DFT results

Mg2Ag4Sn (Immm) was studied in r2SCAN, where its Ag 4d PDOS per atom integrated over occupied states equals 9.9, its Ag 4d-band center vs. EF (occupied states) equals -5.04 eV, its Sn 5s PDOS per atom integrated over occupied states equals 1.7, its Sn 5s-band center vs. EF (occupied states) equals -7.23 eV, its Sn 5p PDOS per atom integrated over occupied states equals 3.5 and its Sn 5p-band center vs. EF (occupied states) equals -2.68 eV.
The 57Fe Mössbauer spectrum of ScFeCoSi2 (I-4m2) was studied in r2SCAN, where its iron isomer shift referenced to α-Fe foil equals 0.06 mm/s, its ΔEQ(Fe) equals 0.07 mm/s, its EFG tensor eigenvalue Vzz for Fe equals 0.42 ×10²¹ V/m² and its Fe-site field-gradient asymmetry parameter equals 0.00.
Within r²SCAN+rVV10, ZnIn2Te3S (P1) is found to have a single-crystal elastic constant C44 of 25.0 GPa, a single-crystal elastic constant C55 of 24.6 GPa, a single-crystal elastic constant C66 of 27.9 GPa, a single-crystal elastic constant C14 of 0.3 GPa, a single-crystal elastic constant C15 of 5.2 GPa and a single-crystal elastic constant C16 of -5.4 GPa.
Within r2SCAN, Au4InPdSr (I-4m2, No. 119) is found to have a modulus of rigidity (G) of 26.9 GPa, a Young's modulus of elasticity of 74.2 GPa, a negative ratio of transverse to axial strain of 0.38, a calculated density of 12.9 g/cm^3, a bulk modulus B of 103 GPa and a universal anisotropy index A^U of 0.81.
Within r2SCAN, Au4La2Y3 (P21/c, No. 14) is found to have a shortest Y–Au distance of 2.94 Å and a shortest La–Au distance of 3.19 Å.
MgAu3Zn3 (R-3) was studied in r2SCAN, where its Au 5d PDOS per atom integrated over occupied states equals 9.8, its Au 5d-band center vs. EF (occupied states) equals -5.06 eV, its Zn 3d PDOS per atom integrated over occupied states equals 10 and its Zn 3d-band center vs. EF (occupied states) equals -7.62 eV.
Within r2SCAN, AcNiSi3 (I4mm, No. 107) is found to have a bulk resistivity times mean free path along the axis where the product is largest of 57.9 ×10⁻¹⁶ Ω m².
Within r²SCAN+rVV10, NpPu2S6Tl2 (C2/m, No. 12) is found to have a conduction-band effective mass of 6.30 m0.
RhPd2Cu5 (I4/mmm) was studied in r2SCAN, where its magnetization equals 0.044 T and its spin polarization at the Fermi level equals -32 %.
Within r2SCAN, Hf4VZn3 (P4/mmm, No. 123) is found to have a volume of 17.9 Å³/atom.
Br2ClPr (P21/m, No. 11) was studied in r²SCAN+rVV10, where its heat of formation equals -2.38 eV per atom.
C2CrFrO6 (R-3, No. 148) was studied in HSE06, where its maximum magnitude of the atomic-sphere moment μ(Cr) equals 2.49 Bohr magnetons.
Within r2SCAN, In2O5Zn2 (R3m, No. 160) is found to have an in-plane (ab) electron effective mass of 0.21 m0 and a me* along c of 0.20 m0.
As2Cs2KLu (Ibam, No. 72) was studied in r²SCAN+rVV10, where its Cs 5p PDOS per atom integrated over occupied states equals 5.9, its band center ε_5p − E_VBM of occupied Cs states equals -9.65 eV, its K 3p PDOS per atom integrated over occupied states equals 6.0, its band center ε_3p − E_VBM of occupied K states equals -14.50 eV, its Lu 5d PDOS per atom integrated over occupied states equals 2.0 and its Lu 4f PDOS per atom integrated over occupied states equals 14.
GaGe4La4Ni2 (C2/m, No. 12) was studied in r2SCAN, where its single-crystal elastic constant C11 equals 137 GPa, its single-crystal elastic constant C12 equals 71.2 GPa, its single-crystal elastic constant C13 equals 32.3 GPa, its single-crystal elastic constant C22 equals 140 GPa, its single-crystal elastic constant C23 equals 46.0 GPa and its single-crystal elastic constant C33 equals 123 GPa.
Bi2CaP2Pt7 (I4/mmm, No. 139) was studied in r2SCAN, where its volume equals 19.4 Å³/atom.
AuCaCu4 (F-43m, No. 216) was studied in r2SCAN, where its single-crystal elastic constant C11 equals 153 GPa, its single-crystal elastic constant C12 equals 87.2 GPa and its single-crystal elastic constant C44 equals 36.7 GPa.
Ta14VW (Cmmm, No. 65) was studied in r2SCAN, where its volume equals 17.7 Å³/atom.
Within r²SCAN+rVV10, AsBa2P (Cm, No. 8) is found to have a conduction-band effective mass of 0.67 m0.
AuIn3Sc4 (P4/mmm, No. 123) was studied in r2SCAN, where its bulk modulus B0 equals 77 GPa.
Within r²SCAN+rVV10, Br6GeInSc (P312, No. 149) is found to have a magnitude of CQ(In) of 10.9 MHz, a maximum indium nuclear quadrupole resonance (NQR) frequency of 1.81 MHz, an EFG tensor eigenvalue Vzz for Ge of -0.041 ×10²¹ V/m², a Ge-site field-gradient asymmetry parameter of 0.00, a magnitude of CQ(Ge) of 0.195 MHz and a maximum germanium nuclear quadrupole resonance (NQR) frequency of 0.033 MHz.
BaAuIn2Sn (I4mm) was studied in r2SCAN, where its position of the reflectivity dip equals 520 nm and its reflectivity at the dip equals 56 %.
T′-CuO4Sm2 (I4/mmm, No. 139) was studied in r²SCAN+U, where its average net Bader charge per Sm atom equals 2.17 e, its average net Bader charge per Cu atom equals 1.05 e and its average net Bader charge per O atom equals -1.35 e.
Within r2SCAN, B2Be2FKO6Sr (P63/m, No. 176) is found to have a density of states effective mass for electrons of 0.56 m0, a conduction band effective density of states Nc at room temperature of 1.1e+19 cm⁻³, a splitting between the lowest and second-lowest conduction bands of 0.68 eV, a valence-band hole effective mass of 3.3 m0, a hole density-of-states effective mass of 9.3 m0 and an effective DOS Nv (T = 300 K) of 7.1e+20 cm⁻³.